First-principles data

| Formula | Symmetry | Theory | Result |
|---|---|---|---|
| Sr4SnPbS6 | C2 | DFT-HSE06 | energy at which optical absorption first reaches 10 per micrometre 2.994 eV; reflectance at 589 nm 21.96 %; n(589 nm) 2.764; imaginary refractive index (589 nm) 0.000; n(193 nm) 1.587; imaginary refractive index (193 nm) 1.530 |
| orthorhombic Sr₂HgAsSb | Cmc2₁ | DFT-HSE06 | a-axis lattice constant 4.605 angstrom; lattice constant b 16.99 angstrom; lattice parameter c 7.998 angstrom; mass density 6.076 g/cm^3; average nearest-neighbor distance 2.937 angstrom; closest atom–atom distance 2.754 angstrom |